DFT results

[r2SCAN] YZr₄O₉ [P1, no. 1]: shear modulus G = 77.2 GPa, Young modulus = 204 GPa, Poisson ratio = 0.32, ρ = 5.77 g/cm^3, bulk modulus = 188 GPa, universal elastic anisotropy (A_U) = 0.92
[r2SCAN] In₂GaAlS₆ [C2/c, no. 15]: shear modulus G = 19.0 GPa, Young modulus = 48.3 GPa, Poisson ratio = 0.27, ρ = 3.73 g/cm^3, bulk modulus = 33.2 GPa, universal elastic anisotropy (A_U) = 1.2
[r2SCAN] HfTi₃Sb₂As₂ [P3m1, no. 156]: shear modulus G = 66.5 GPa, Young modulus = 167 GPa, Poisson ratio = 0.26, ρ = 7.51 g/cm^3, bulk modulus = 113 GPa, universal elastic anisotropy (A_U) = 0.90
[r2SCAN] Sr₃IrZn₃ [C2/m, no. 12]: shear modulus G = 16.3 GPa, Young modulus = 42.5 GPa, Poisson ratio = 0.30, ρ = 5.72 g/cm^3, bulk modulus = 34.8 GPa, universal elastic anisotropy (A_U) = 0.48
[r2SCAN] EuFe4Al8 [I4/mmm]: shear modulus G = 81.3 GPa, Young modulus = 194 GPa, Poisson ratio = 0.19, ρ = 5.06 g/cm^3, bulk modulus = 104 GPa, universal elastic anisotropy (A_U) = 0.33
[r2SCAN+U] MoP₂O₇ [P2₁/c, no. 14]: shear modulus G = 34.9 GPa, Young modulus = 91.8 GPa, Poisson ratio = 0.31, ρ = 3.30 g/cm^3, bulk modulus = 80.6 GPa, universal elastic anisotropy (A_U) = 3.8
[r2SCAN] Eu₃RuO₇ [Cmcm, no. 63]: shear modulus G = 74.5 GPa, Young modulus = 189 GPa, Poisson ratio = 0.27, ρ = 7.64 g/cm^3, bulk modulus = 130 GPa, universal elastic anisotropy (A_U) = 0.34
[r2SCAN] Hf₂TiPd₄P₄ [Pm, no. 6]: shear modulus G = 68.9 GPa, Young modulus = 180 GPa, Poisson ratio = 0.31, ρ = 8.95 g/cm^3, bulk modulus = 153 GPa, universal elastic anisotropy (A_U) = 0.26
[r2SCAN] CsY(SeO₃)₂ [Pa3̄, no. 205]: shear modulus G = 29.0 GPa, Young modulus = 69.0 GPa, Poisson ratio = 0.19, ρ = 4.55 g/cm^3, bulk modulus = 37.1 GPa, universal elastic anisotropy (A_U) = 0.08
[r2SCAN] Nd₂SiO₄Se [Pbcm, no. 57]: shear modulus G = 59.0 GPa, Young modulus = 150 GPa, Poisson ratio = 0.27, ρ = 6.18 g/cm^3, bulk modulus = 111 GPa, universal elastic anisotropy (A_U) = 0.10 [measured: density 6.246 g/cm³ (orthorhombic, 111 K, X-ray density)]
[r2SCAN+rVV10] BaPtSb2 [Cmcm]: shear modulus G = 30.5 GPa, Young modulus = 80.0 GPa, Poisson ratio = 0.31, ρ = 8.59 g/cm^3, bulk modulus = 69.8 GPa, universal elastic anisotropy (A_U) = 0.09
[r2SCAN] Mg₂Pd₃Au₄ [C2/m, no. 12]: shear modulus G = 40.3 GPa, Young modulus = 110 GPa, Poisson ratio = 0.37, ρ = 13 g/cm^3, bulk modulus = 138 GPa, universal elastic anisotropy (A_U) = 0.84